Q: What does DFT (PBEsol) give for the (11-20) surface of RbCrSe₂ (space group No. 164) (5.7 Å film)?
A: The γ_surf is 0.52 J/m².

Q: What does DFT (PBEsol) give for a lead-on-platinum substitution (PbPt) (next to 4 Co, 4 Ni and 4 Pt) in CoPt₂Ni₂ (space group No. 107) (1 in 10)?
A: The density of states N(E) averaged over approximately EF ± 0.4 eV is 1.325 states/eV per atom, the spin polarization near EF is -44.39 %, the net spin magnetic moment per cell is 16.8 Bohr magnetons and the maximum site-projected spin moment is 1.843 Bohr magnetons.

Q: What does DFT (PBEsol) give for Fe2Ge (space group I4/mmm)?
A: The magnetic moment per atom is 1.46 μ_B/atom.

Q: What does HSE03 give for a two-dimensional crystal of MnTeMoO₆ (space group No. 18) (1 layer) (remark: not the ground state)?
A: The maximum site-projected spin moment is 4.389 Bohr magnetons.

Task: estimate the AM05 result for the (100) surface of Y₂Pt₂Bi (space group No. 127) (11.8 Å film).
Answer: density of states N(E) averaged over approximately EF ± 0.2 eV 0.438 states/eV per atom

Q: What does DFT (PBEsol) give for V₂MnPd₈ (space group No. 12) (remark: doubtful)?
A: The calculated Eg is 0.00 eV.

Task: estimate the hybrid DFT (HSE06) result for the (010) surface of Fe5Si (space group Cmmm) (17.7 Å film).
Answer: magnetic moment per atom 2.20 μ_B/atom

Task: estimate the DFT (PBEsol) result for a barium-on-strontium substitution (BaSr) (next to 8 Ag and 4 Zn) in Sr₂Ag₃Zn (space group No. 69) (1 in 12).
Answer: density of states N(E) averaged over approximately EF ± 0.4 eV 0.513 states/eV per atom

Q: What does DFT (PBEsol) give for Fe₃Co₂Ni₂ (space group No. 160)?
A: The V/N is 10.7 Å^3/atom.

Task: estimate the WC result for a hafnium-on-titanium substitution (HfTi) (site 1 of 3) in Ti₅Pt₅Ge₂Si₃ (space group No. 44) (10% Hf).
Answer: calculated largest eigenvalue gap in the neighborhood of the Fermi level 0.929 eV and calculated energy gap between occupied and unoccupied states 0.929 eV

Q: What does DFT (PBEsol) give for the (100) surface of NpAsTe (space group No. 129) (6.1 Å film)?
A: The density of states N(E) averaged over approximately EF ± 0.2 eV is 2.806 states/eV per atom, the spin polarization near EF is 91.56 % and the maximum site-projected spin moment is 3.506 Bohr magnetons.

Q: What does DFT (PBEsol) give for Cs₅F₄Cl (space group No. 12)?
A: The ΘD (elastic) is 150.2 K.

Task: estimate the DFT (PBEsol) result for the (001) surface of Sc₄FeTe (space group No. 15) (5.1 Å film).
Answer: work function Φ 3.29 eV

Q: What does SCAN+rVV10 give for a manganese-on-niobium substitution (MnNb) in NbS (space group No. 164) (1 in 18) (remark: doubtful: it includes the strain energy of another functional's geometry)?
A: The energy of substitution is 0.40 eV.

Q: What does hybrid DFT (HSE06) give for the (100) surface of Ga₅Al₇ (space group No. 12) (13.1 Å film)?
A: The calculated Eg is 0.00 eV.

Q: What does r2SCAN+D3(BJ) give for a bismuth-on-tellurium substitution (BiTe) in WMoSe₃Te (space group No. 164) (1 in 8)?
A: The a-axis length is 3.356 angstrom, the c-axis lattice parameter is 26.70 angstrom, the doped-site bond distance d_avg, averaged over the 3 nearest neighbours is 2.858 angstrom and the ΔV_atom/V_atom is 0.111 %.

Q: What does hybrid DFT (HSE06) give for the (010) surface of PbCdOCl₂ (space group No. 14) (12.0 Å film)?
A: The calculated Eg is 4.56 eV.

Q: What does DFT (PBEsol) give for an arsenic-on-silicon substitution (AsSi) (next to 3 Hf and 6 Pt) in Hf₃Pt₄Si₄ (space group No. 12) (1 in 12)?
A: The density of states N(E) averaged over approximately EF ± 0.4 eV is 0.335 states/eV per atom.

Task: estimate the DFT (r2SCAN) result for a neutral copper interstitial defect (Cuᵢ) in antiperovskite Na₃TeH (40-atom cell, from the pure elements) (remark: doubtful).
Answer: energy of formation 3.15 eV

Q: What does BEEF-vdW give for Ba2Ir3AgSn4 (space group P-4m2)?
A: The density of states N(E) averaged over approximately EF ± 0.4 eV is 0.690 states/eV per atom.

Task: estimate the hybrid DFT (HSE06) result for a neutral Al-on-As antisite (site 3 of 7) in Ga7AlAs7Sb (space group R3m) (48-atom cell, from the pure elements) (remark: doubtful: it includes the strain energy of another functional's geometry).
Answer: energy of formation 3.91 eV

Task: estimate the DFT-LDA result for the (110) surface of MgSc2Ni (space group P4/mmm) (9.0 Å film).
Answer: density of states N(E) averaged over approximately EF ± 0.2 eV 0.980 states/eV per atom

Q: What does sX-LDA give for Hf2Ir6B (space group Fm-3m)?
A: The density of states N(E) averaged over approximately EF ± 0.4 eV is 0.369 states/eV per atom.

Task: estimate the mTASK result for LaIrAuAl₅ (space group No. 44).
Answer: density of states N(E) averaged over approximately EF ± 0.2 eV 0.258 states/eV per atom

Task: estimate the MACE-MPA-0 (machine-learned potential) result for Ag substituting for Pt in Rh2Pt (space group P-3m1) (1 in 9).
Answer: energy of substitution 0.67 eV

Task: estimate the EAM (force field) result for the (110) surface of Ni₃Fe (space group No. 123) (7.0 Å film).
Answer: γ_surf 1.85 J/m²

Task: estimate the DFT (PBEsol) result for a bromine-on-selenium substitution (BrSe) (next to 1 Cu and 3 Mn) in NaCuMnSe₂ (space group No. 8) (1 in 12) (remark: doubtful: it relaxed to a cell whose proportions differ from the given one's by over 8%).
Answer: net spin magnetic moment per cell 0.024 Bohr magnetons and maximum site-projected spin moment 3.875 Bohr magnetons

Task: estimate the DFT (PBEsol) result for a neutral oxygen interstitial defect (Oᵢ) in CaInVF₆ (space group No. 149) (27-atom cell).
Answer: maximum displacement of a host atom from its unrelaxed position 2.575 angstrom

Q: What does DFT (r2SCAN) give for a two-dimensional crystal of NbS₂H (space group No. 160) (3 layers) (remark: doubtful)?
A: The electron affinity (EA) is 4.32 eV.

Q: What does rigid-ion Morse (force field) give for the (010) surface of SrCa₄O₅ (space group No. 12) (5.1 Å film)?
A: The γ_surf is 1.36 J/m².

Q: What does r2SCAN+rVV10 give for Br substituting for O (next to 4 Ta) in Mg3Ta6O11 (space group P-3m1) (1 in 22)?
A: The energy of substitution is 7.65 eV.

Task: estimate the N12 result for the (001) surface of NiAu₂Sn₄ (space group No. 12) (17.3 Å film).
Answer: work function Φ 4.13 eV